Simulation summary

According to ωB97M-V//r2SCAN+rVV10, the reaction AlI3* → Al vacancy + AlI3(g) at a top Al atom (originally bonded to 3 F and 3 O) on fluorinated (0001)-oriented alpha-phase Al2O3, fluorine areal density 10.2×10¹⁴ cm⁻² (reconstructed surface, 1.37 nm² cell) (remark: not checked against measurements; a state may be metastable; the starting site has a lower form; the surface has many rebuilt forms, and lower ones may exist) has a desorption energy of the etch product of 3.59 eV.
According to r2SCAN+rVV10, the reaction Zr(py)* + 4 F* → ZrF4(py)(g) (py = pyridine) at the added Zr atom (originally bonded to 6 F) on β-phase ZrF4(100) with a single added ZrF4 unit (1.54 nm² surface cell) (remark: not checked against measurements) has a desorption energy of the etch product of 2.60 eV.